Calculated properties

## KNbO₂ [R3m, no. 160]
r2SCAN results
elastic shear modulus: 91 GPa
Young's modulus of elasticity: 227 GPa

## CuTaO₃ [R3̄c, no. 167]
r2SCAN results
elastic shear modulus: 74 GPa
Young's modulus of elasticity: 201 GPa

## FeNiBeSi [F-43m]
r2SCAN results
elastic shear modulus: 117 GPa
Young's modulus of elasticity: 293 GPa

## MgRh₃B [Pm3̄m, no. 221]
r2SCAN+rVV10 results
elastic shear modulus: 109 GPa
Young's modulus of elasticity: 277 GPa

## Mg₂₅SnSe₂₇ [I4mm, no. 107]
r2SCAN+rVV10 results
elastic shear modulus: 44 GPa
Young's modulus of elasticity: 107 GPa

## CaRh₃Si₂ [Imma, no. 74]
r2SCAN results
elastic shear modulus: 89 GPa
Young's modulus of elasticity: 226 GPa

## LiGdMg₆Ga₈Al₈O₃₂ [P1, no. 1]
r2SCAN results
elastic shear modulus: 107 GPa
Young's modulus of elasticity: 271 GPa

## VMoAl₃Si [C2, no. 5]
r2SCAN results
elastic shear modulus: 83 GPa
Young's modulus of elasticity: 210 GPa

## BeAl₂O₄ [Fd3̄m, no. 227]
r2SCAN results
elastic shear modulus: 168 GPa
Young's modulus of elasticity: 405 GPa
expt.: BeAl2O4 (chrysoberyl, Pnma): shear modulus = 160 GPa (single crystal, 298 K, isotropic average); BeAl2O4 (Pnma): Young's modulus = 446 GPa

## Cs3WAsSe3 [Pnma]
r2SCAN results
elastic shear modulus: 6 GPa
Young's modulus of elasticity: 15 GPa

## Pb₂ZrTcO₆ [P2₁/c, no. 14]
r2SCAN results
elastic shear modulus: 69 GPa
Young's modulus of elasticity: 183 GPa

## AcFeGe₂O₇ [P3₁21, no. 152]
r2SCAN+U results
elastic shear modulus: 44 GPa
Young's modulus of elasticity: 114 GPa

## aragonite-type PrBO₃
r2SCAN results
elastic shear modulus: 57 GPa
Young's modulus of elasticity: 147 GPa

## BiSn2Te4 [R-3m]
r2SCAN+rVV10 results
elastic shear modulus: 13 GPa
Young's modulus of elasticity: 35 GPa

## CaNi₃₅Zn₄₄ [P1̄, no. 2]
r2SCAN results
elastic shear modulus: 51 GPa
Young's modulus of elasticity: 135 GPa

## FeAl(PO₄)₂ [C2, no. 5]
r2SCAN+U results
elastic shear modulus: 21 GPa
Young's modulus of elasticity: 38 GPa

## MoOsIr2 [P2/m]
r2SCAN results
elastic shear modulus: 221 GPa
Young's modulus of elasticity: 552 GPa

## Ti₄Os₅Ge [P4/m, no. 83]
r2SCAN results
elastic shear modulus: 146 GPa
Young's modulus of elasticity: 372 GPa

## TmTiGe [P4/nmm, no. 129]
r2SCAN results
elastic shear modulus: 63 GPa
Young's modulus of elasticity: 156 GPa

## Zn₂MnFe₃O₈ [C2/m, no. 12]
r2SCAN+U results
elastic shear modulus: 71 GPa
Young's modulus of elasticity: 188 GPa

## Rb₆Cr₂Se₇ [C2, no. 5]
r2SCAN+rVV10 results
elastic shear modulus: 7 GPa
Young's modulus of elasticity: 19 GPa

## MgAuGa [P6̄2m, no. 189]
r2SCAN results
elastic shear modulus: 36 GPa
Young's modulus of elasticity: 95 GPa

## ordered Hf₀.₅Zr₀.₅C [I4₁/amd, no. 141]
r2SCAN results
elastic shear modulus: 183 GPa
Young's modulus of elasticity: 437 GPa

## NiSO₄ [Cmcm, no. 63]
r2SCAN+U results
elastic shear modulus: 59 GPa
Young's modulus of elasticity: 146 GPa

## LaTi3TaN5 [Pmmn]
r2SCAN results
elastic shear modulus: 134 GPa
Young's modulus of elasticity: 339 GPa

## Sr₂GeVO₆ [I4/mmm, no. 139]
r2SCAN+U results
elastic shear modulus: 121 GPa
Young's modulus of elasticity: 297 GPa

## Ti₃Te₂O₁₂ [P321, no. 150]
r2SCAN results
elastic shear modulus: 57 GPa
Young's modulus of elasticity: 142 GPa

## KCdAlP₂ [P2/m, no. 10]
r2SCAN results
elastic shear modulus: 30 GPa
Young's modulus of elasticity: 73 GPa

## V₂RuB₂ [Pmmn, no. 59]
PBEsol results
elastic shear modulus: 208 GPa
Young's modulus of elasticity: 505 GPa

## Y₆Ge₁₇ [P6̄2m, no. 189]
r2SCAN results
elastic shear modulus: 40 GPa
Young's modulus of elasticity: 102 GPa

## CuCoVO₄ [Cmcm, no. 63]
r2SCAN+U results
elastic shear modulus: 47 GPa
Young's modulus of elasticity: 128 GPa

## LaOI [R-3m]
r2SCAN results
elastic shear modulus: 13 GPa
Young's modulus of elasticity: 32 GPa